non-crystalline TiSi2O6, one H2 molecule, static, min.-energy site, 1 cell, d(center–nearest atom) = 2.84 Å in pristine glass, min. contact d(H···O) = 2.82 Å by r2SCAN+rVV10 (remark: a learned potential made the glass; bonds of the glass change; counted from a lower form of the glass) => net AIM charge on the molecule 0.00 e, guest molecule bond length 0.746 angstrom, maximum atomic displacement of the glass 0.57 angstrom, strain energy E_strain of the host glass 0.00 eV
hydroxylated h-La2O3(0001) with 10.0 OH nm⁻², reaction HfCl4 → HfCl3* + Cl*, cell footprint 1.20 nm² by r2SCAN+rVV10 (remark: other bonds change too; the slab has a lower form; the surface has many forms, and lower ones may exist) => Hf–O separation at the saddle point for the bond that forms 2.08 angstrom, Cl–La separation at the saddle point for the bond that forms 4.55 angstrom, Hf–Cl separation at the saddle point for the bond that breaks 3.61 angstrom, lower bound for the imaginary normal-mode frequency of the first-order saddle point 27 cm⁻¹, ZPE(TS) − ZPE(separated reactants) 0.06 eV
bare Mo(110), Cl atom (in Cl3Ta; bonded to Ta) of reacted TaCl5 (split into Cl3Ta (on Mo) and 2 × Cl (on Mo)), coverage 0.89 per nm² by r2SCAN on r2SCAN+rVV10 geometries (remark: other products may be lower; a charge-transfer final state, so the main line may lie higher) => Bader charge on Cl in the core-hole state, including the charge of the hole 0.01 e, Bader electrons gained by the adsorbate upon core-hole creation (overestimates the charge transfer) 0.87
vacancy on an inner site of N in free-standing monolayer WSi2N4 by HSE06 (remark: such values missed their lab check) => (+1/0) thermodynamic transition level above the valence band edge 0.94 eV, (+1/0) thermodynamic transition level below the conduction band edge 1.69 eV, ε(+1/0) vs. vacuum -4.54 eV, (0/−1) thermodynamic transition level above the valence band edge 1.70 eV, (0/−1) thermodynamic transition level below the conduction band edge 0.94 eV, ε(0/-1) vs. vacuum -3.79 eV
ZnTe [F-43m], interstitial Ta by DD-RSH-CAM (remark: a lower state may be missing; spin-orbit coupling matters here, and is left out; less sure for a partly filled d or f shell; this method missed its lab check) => (+2/+1) thermodynamic transition level above the valence band edge 1.59 eV, (+2/+1) thermodynamic transition level below the conduction band edge 1.22 eV, (+1/0) thermodynamic transition level above the valence band edge 2.13 eV, (+1/0) thermodynamic transition level below the conduction band edge 0.68 eV, (0/−1) thermodynamic transition level above the valence band edge 2.62 eV, (0/−1) thermodynamic transition level below the conduction band edge 0.19 eV
CHCCHCHC* fragmentation step giving CCHCHC* + CH* on a θ-CuAl2(001) slab terminated by Al by RPBE//rev-vdW-DF2 (remark: not checked against measurements) => ΔE_rxn (species adsorbed separately) 0.40 eV
dissociative ionization of gaseous CoCl2(PH3) by electron impact to give CoCl2 + PH3⁺ + 2 e⁻ by CCSD(T)//ωB97X-D3(BJ) (remark: not checked against measurements) => thermodynamic energy threshold E_thr at 0 K 10.48 eV
gas-phase formation of Si(CH3)4 and AlH(CH3)2 from SiH(CH3)3 and Al(CH3)3 via ligand exchange by ωB97M-V//ωB97X-D3(BJ) => Eckart κ(T) for the highest transition state at T = 100 °C 1, Eckart κ(T) for the highest transition state at T = 200 °C 1, Eckart κ(T) for the highest transition state at T = 300 °C 1, Eckart κ(T) for the highest transition state at T = 400 °C 1
HF adsorbed on the Ir(111) surface by detailed balance with unit sticking on optB88-vdW//rev-vdW-DF2 (remark: the same calculation in rev-vdW-DF2 missed its lab check on binding energies) => log10(k_des/s⁻¹) at 200 °C 11.7, log10(k_des/s⁻¹) at 300 °C 11.9, log10(k_des/s⁻¹) at 400 °C 12.0
Si(001)-(2×1):H surface, apart from the reacting sites, reaction Ge2H6(g) → GeH3* + GeH3* (dissociative adsorption; GeH3 goes to the Si atom and GeH3 to the As atom) at the two atoms of one dimer (bare Si and bare As), cell cross-section 2.36 nm² parallel to the surface by transition-state theory on HSE06-D3(BJ)//r2SCAN+rVV10 with a ωB97M-V cluster correction (remark: r2SCAN+rVV10 missed its lab check on barriers) => log10(rate/s⁻¹) per free site from the gas at 1 Torr, 400 °C 0.1, log10(rate/s⁻¹) per free site from the gas at 1 Torr, 600 °C 0.7, log10(rate/s⁻¹) per free site from the gas at 1 Torr, 800 °C 1.0, log10(rate/s⁻¹) per free site from the gas at 1 Torr, 1000 °C 1.3, log10[k(400 °C)/s⁻¹], starting from the adsorbed state 7.1, log10[k(600 °C)/s⁻¹], starting from the adsorbed state 8.3
gas-phase reaction AsH2Et → AsH2 + Et by PBE0-D3(BJ) => BDE_298 248.1 kJ/mol, entropy of reaction at 298 K and 1 bar 178 J/(mol K)
gas-phase ion-pair formation e⁻ + NbMe2 → NbMe⁺ + CH3⁻ + e⁻ by ωB97M-V//ωB97X-D3(BJ) (remark: not checked against measurements) => thermodynamic energy threshold E_thr at 0 K 9.36 eV